Crystal; Case; Method; Remark; Result
B4 ZnO; Ni dopant on a Zn site, charge +1, 3 unpaired electrons, no free-carrier scattering, 1e20 defects/cm³, averaged over directions; HSE06 (partly with r2SCAN force constants) + T-matrix and Boltzmann transport; "the same calculation in r2SCAN missed its lab check on dopants that give free carriers; the defect's scattering is probably a little low; leaves out scattering by the defect's spin or reorientation"; κ_lat at 300 K with the defect modeled as a pure force-constant perturbation 50.1 W m⁻¹ K⁻¹
HfO2(-111) (monoclinic, hydroxylated, terminal OH 2.3/nm², bridging OH 2.3/nm²); "band of the O-H stretch of hydrogen-bonded OH bonded to two Hf (the higher in wavenumber of 2 such; one mode per cell) at the reacting site after the step O-H* + Hf(OMe)4 → O-Hf(OMe)3* + MeOH, 1.3 nm² cell"; r2SCAN+rVV10; the product may have lower forms; "d_avg of the bonds involved in the stretching mode 0.979 angstrom; k∥ (Cartesian, interatomic, along the bond) 41.7 eV/Å²; hydrogen-bonding distance r(H···O) 1.97 angstrom"
hydroxylated low-cristobalite SiO2(101) with 4.9 non-geminal silanols per nm², after 2.5 HF per nm² have adsorbed; removal of one surface atom as H2O(g), 1.63 nm² cell; RPBE//r2SCAN+rVV10; "not checked against measurements; an upper bound"; E_removal (easiest site found, any ligands from the surface) 0.43 eV
amorphous Si3N4 film surface with NH2 and NH site densities of 4.3 and 4.3 nm⁻², respectively; "H2O adsorbed on a full inhibitor layer of hexafluoroacetylacetone (enol) (bound by Hhfac + NH2* → C5HO2F6* + NH3; 1.7 per nm²), 1.16 nm² cell, gas at 10 Pa"; transition-state theory on HSE06-D3(BJ)//r2SCAN+rVV10; "r2SCAN+rVV10 missed its lab check on layers' densities and losses; one patch of a glass that a learned potential made; the slab has a lower form"; log₁₀ of the equilibrium fractional surface coverage of the undissociated molecule at 250 °C, reactions excluded -8.7